Calculated properties

Compound, Case, Method, Remark, Energy as a hydroxyl beside two trapped electrons less that as a hydride (charge -1) [eV]
H interstitial in 1:1:1 (In:Ga:Mg) amorphous In-Ga-Mg oxide, site-averaged, HSE06, "a learned potential made the glass; not checked against measurements; some of its traps are shallow in r2SCAN, and may ionise in a larger cell", -0.51